Computed values

compound & symmetry & case & theory & distance from V to its nearest atom (at the core) [Å] & Löwdin charge of V (at the core) [e] & distance of its best site from the core's centre [Å] & excess Voronoi volume of its best site in the clean core [%] \\
\hline
W & Im-3m & V on W's site at the 1/2⟨111⟩ edge dislocation, Burgers vector 1/2⟨111⟩, line along ⟨112⟩, glide plane (110), one defect per 7.7 Å of line & PBEsol & 2.41 & 0.28 & 1.2 & -2.9 \\